First-principles data

DFT-PBEsol predicts that LaZrTaN3 (P21/m) has a mean density of states in a window of roughly ±0.4 eV centred on E_F of 0.324 states/eV per atom.

HISS+SOC gives Pb7SnS6Se2 (P-1) a theoretical widest band gap in the vicinity of the Fermi level of 0.254 eV and a theoretical occupied-unoccupied gap of 0.254 eV.

DFT (r2SCAN) predicts that a Nb-for-Hf substitution (NbHf) in Y2HfO5 (C2/c) (1 in 4) has a lattice parameter a of 11.78 angstrom, a b of 5.471 angstrom, a cell length c of 7.637 angstrom, an average distance from the dopant site to its 6 nearest neighbors of 2.080 angstrom and a ΔV_atom/V_atom of -0.407 %.

OFR2 predicts that a Zn-for-Ni substitution (ZnNi) in Ti3Ni4Ge2Si2 (C2/m) (1 in 12) (remark: doubtful: it includes the strain energy of another functional's geometry) has a substitution energy E_sub of 1.54 eV.